DFT results

r2SCAN+rVV10 run on P2/c ScNbO4(110) on R-3 BaSnF6(01-12) finished: interfacial work of separation = 1.26 J/m^2, minimum atom–atom distance between film and substrate = 2.00 Å, interfacial dipole = 0.0995 eV
r2SCAN+rVV10 run on thallium (0001) on valentinite-structured antimony trioxide (100) finished: interface distance d_int = 3.08 Å
HSE06 + spin-orbit coupling run on In0.6875Ga0.3125As/In0.625Al0.375As0.25P0.75 on In0.5Al0.5As(001) finished: conduction band offset of the second layer with respect to the first layer = 0.784 eV, valence band offset of the first layer with respect to the second layer = 0.486 eV, calculated bandgap of the first layer = 0.479 eV, calculated bandgap of the second layer = 1.75 eV
HSE06 + spin-orbit coupling run on GaAs0.5P0.5/AlAs on GaAs(001) finished: conduction band offset of the second layer with respect to the first layer = -0.198 eV, valence band offset of the first layer with respect to the second layer = 0.435 eV, calculated bandgap of the first layer = 1.73 eV, calculated bandgap of the second layer = 1.97 eV
r2SCAN+rVV10 run on LiSi2N3 (Cmc21) finished: calculated density = 3.02 g/cm^3, E_hull (compound itself excluded from the hull) = -110 meV per atom, energy of cohesion = 5.65 eV/atom
r2SCAN+rVV10 with HSE06 band edges run on ZrSSe/PtSSe bilayer (remark: this method failed a lab check: barrier for holes) finished: valence band offset of the bottom layer with respect to the top layer = 0.255 eV
r2SCAN+rVV10 with HSE06 band edges run on Ni2In3 (0001)/gallium phosphide (111)B Schottky contact (remark: this method failed a lab check: a barrier's change between two metals on one substrate) finished: Schottky barrier to the conduction band = 1.45 eV, Schottky barrier to the valence band = 0.766 eV
r2SCAN+rVV10 run on Pbcn W2C(101) on R3m InSe(0001) finished: minimum atom–atom distance between film and substrate = 2.56 Å, interfacial dipole = -0.638 eV
r2SCAN+rVV10 run on zirconium silicate (110)/barium orthostannate (001) junction finished: interfacial work of separation = 0.632 J/m^2, minimum atom–atom distance between film and substrate = 1.86 Å, interfacial dipole = 3.05 eV
r2SCAN+rVV10 run on copper germanium telluride (010)/Ga7Te10 (01-12) junction (remark: this method failed a lab check: work of separation) finished: interfacial work of separation = 0.538 J/m^2
r²SCAN run on amorphous SiO2/HfO2 with an oxide layer of 75% Ge and 25% Y (remark: a learned potential made the glass) finished: thickness increment Δt = 2.66 Å, per-cation energy referenced to the corresponding crystalline oxide = 0.184 eV
r2SCAN+rVV10 with HSE06 band edges run on titanium nitride (100)/1L-PtTe2 junction (remark: this method failed a lab check: a barrier's change between two contacts, against spectra) finished: Schottky barrier to the conduction band = 0.466 eV, Schottky barrier to the valence band = 0.185 eV
HSE06 + spin-orbit coupling run on interface of indium antimonide with gallium antimonide, coherently strained to (001)-oriented In0.5Ga0.5Sb finished: conduction band offset of the second layer with respect to the first layer = -0.0103 eV, valence band offset of the first layer with respect to the second layer = 0.00939 eV, calculated bandgap of the first layer = 0.117 eV, calculated bandgap of the second layer = 0.116 eV [experimental value: the interface of GaSb with InSb: valence band offset = 0.1 eV (in size)]
HSE06 + spin-orbit coupling run on interface of gallium arsenide with AlAsP (25% P), coherently strained to (001)-oriented AlAs0.75P0.25 finished: conduction band offset of the second layer with respect to the first layer = -0.0696 eV, valence band offset of the first layer with respect to the second layer = 0.713 eV, calculated bandgap of the first layer = 1.34 eV, calculated bandgap of the second layer = 1.99 eV
r2SCAN+rVV10 run on indium niobate (010)/beryllium selenide (110) junction finished: interfacial work of separation = 1.21 J/m^2, minimum atom–atom distance between film and substrate = 1.55 Å, interfacial dipole = -1.27 eV
r2SCAN+rVV10 with HSE06 band edges run on WTeSe on HfSeS finished: conduction band offset of the top layer with respect to the bottom layer = 0.794 eV
r2SCAN+rVV10 run on zirconium monogermanide (001)/copper (110) junction finished: interfacial work of separation = 2.63 J/m^2, minimum atom–atom distance between film and substrate = 2.27 Å, contact potential difference Φ(film) − Φ(substrate) = -0.665 eV
r²SCAN run on orthorhombic Er2AlSi3 (#62) finished: modulus of elasticity in shear = 48 GPa, Young's modulus E = 121 GPa
r2SCAN+rVV10 with HSE06 band edges run on barium magnesium niobate (0001) on top of manganese(II) fluoride (101) finished: valence band offset of the film with respect to the substrate = -0.621 eV, conduction band offset of the film with respect to the substrate = -1.18 eV
r2SCAN+rVV10 with HSE06 band edges run on Fm-3m SrO(100) on Fd-3m Si(100) finished: valence band offset of the film with respect to the substrate = -2.44 eV, conduction band offset of the film with respect to the substrate = 1.22 eV
r2SCAN+rVV10 with HSE06 band edges run on tantalum diboride (10-11)/lead zirconate (100) Schottky contact (remark: this method failed a lab check: a barrier's change between two metals on one substrate) finished: Schottky barrier to the conduction band = 1.49 eV, Schottky barrier to the valence band = 2.04 eV
HSE06 + spin-orbit coupling run on In0.9375Ga0.0625P/In0.6875Al0.3125As on InP(001) finished: conduction band offset of the second layer with respect to the first layer = -0.0381 eV, valence band offset of the first layer with respect to the second layer = -0.324 eV, calculated bandgap of the first layer = 1.36 eV, calculated bandgap of the second layer = 1.00 eV
r2SCAN+rVV10 with HSE06 band edges run on Pt(001) on Li2O(111) (antifluorite structure) finished: Schottky barrier to the conduction band = 4.63 eV
r2SCAN+rVV10 run on iron (100)/gold (100) junction, fit 2 finished: interfacial work of separation = 3.94 J/m^2, minimum atom–atom distance between film and substrate = 2.70 Å, contact potential difference Φ(film) − Φ(substrate) = -1.33 eV